Calculated properties

Calculations on the (110) surface of NbMoPt4 (space group Pmmm) (4.5 Å film) with r2SCAN yield a mean distance to the nearest neighbour of 2.610 Å, a distance between the film's outermost nuclei of 2.337 Å and a shortest distance between two atoms of 2.505 Å.

With HSE06, we obtain for HfTa3C4 (space group Cmmm) a density of states within about 0.4 eV of the Fermi level of 0.241 states/eV per atom.

Calculations on the hexagonal diamond silicon (10-11) surface (slab thickness 10.3 Å, H-passivated) with PET-MAD-S 1.6 (machine-learned potential) yield a surface energy relative to the bulk and H2 molecules of 0.387 J/m².

With r2SCAN, we obtain for a thin (110)-oriented layer of HfCu2In (thickness ≈ 9 Å, Co substituted for the outermost Cu) (remark: doubtful) a largest spin moment on one atom of 1.116 μB.

Calculations on CrPd8 (space group I4/mmm) with PET-OMat-S (machine-learned potential) (remark: not the ground state) yield a volume of 14.8 Å³/atom.

Calculations on the (010) surface of LiAlSe2 (space group Pna21) (8.3 Å film) with revTPSS yield an ionization energy of 6.30 eV.

Calculations on TiTaW2 (space group Imm2) with vdW-DF2 yield an energy of formation of -0.07 eV/atom.

Calculations on LaPd4Ge2 (space group P42/mnm) with WC yield a density of states within about 0.4 eV of the Fermi level of 0.552 states/eV per atom.

With PET-OMat-S (machine-learned potential), we obtain for a neutral N interstitial in Hf5Cu3 (space group P4/mmm) (32-atom cell, Hf-rich) a defect formation energy of -2.53 eV.

Calculations on Ti4Ta4C7N (space group Fdd2) (far pair) with r2SCAN yield a shortest distance between the two N atoms of 5.381 Å.

Calculations on the delafossite ScAgO2 (11-20) surface (space group R-3m) (4.8 Å thick film) with optB88-vdW yield an electron affinity of 2.75 eV.

Calculations on a neutral Sr vacancy (next to 12 Pt and 4 Sr) in Sr3YPt8 (space group Cm) (36-atom cell, from the pure elements) with HSE06 (remark: doubtful: it includes the strain energy of another functional's geometry) yield a defect formation energy of 1.65 eV.